With r2SCAN, we obtain for tetragonal RuTa (remark: has imaginary modes) a min. phonon freq. (imag. as negative) of -145 1/cm and an upper limit of the phonon spectrum of 233 1/cm.
Calculations on AgInF4 in C2/c with r2SCAN (remark: has imaginary modes) yield a min. phonon freq. (imag. as negative) of -12 1/cm, an upper limit of the phonon spectrum of 530 1/cm and a maximum ω$_{LO}$(Γ) of 530 1/cm.
With r2SCAN, we obtain for BaWN3 in C2/m (remark: has imaginary modes) a min. phonon freq. (imag. as negative) of -36 1/cm and an upper limit of the phonon spectrum of 1303 1/cm.
With r²SCAN+rVV10, we obtain for trigonal Se in #154 (remark: has imaginary modes) a min. phonon freq. (imag. as negative) of -13 1/cm and an upper limit of the phonon spectrum of 276 1/cm.
Calculations on orthorhombic CaHf$_2$O$_6$Sr in #44 with r2SCAN (remark: has imaginary modes) yield a min. phonon freq. (imag. as negative) of -97 1/cm, an upper limit of the phonon spectrum of 819 1/cm and a maximum ω$_{LO}$(Γ) of 817 1/cm.
Calculations on tetragonal Ba$_2$F$_6$Mg in #139 with r2SCAN (remark: has imaginary modes) yield a min. phonon freq. (imag. as negative) of -51 1/cm, an upper limit of the phonon spectrum of 593 1/cm and a maximum ω$_{LO}$(Γ) of 593 1/cm.
Calculations on monoclinic CaF$_7$Sr$_2$ in #12 with r2SCAN (remark: has imaginary modes) yield a min. phonon freq. (imag. as negative) of -436 1/cm.
Calculations on monoclinic Co$_2$F$_8$SrZn in #10 with r²SCAN+U (remark: has imaginary modes) yield a min. phonon freq. (imag. as negative) of -32 1/cm, an upper limit of the phonon spectrum of 529 1/cm and a maximum ω$_{LO}$(Γ) of 529 1/cm.